When a Re_Zr center in polar orthorhombic ZrO₂ is calculated with hybrid DFT (HSE06), the nearest-neighbour Re–O distance, charge state +3 is 1.73 Å, the Re off-site displacement, q = +3 is 0.27 Å, the nearest-neighbour Re–O distance, charge state +2 is 1.81 Å, the Re off-site displacement, q = +2 is 0.06 Å, the nearest-neighbour Re–O distance, charge state +1 is 1.94 Å and the Re off-site displacement, q = +1 is 0.06 Å.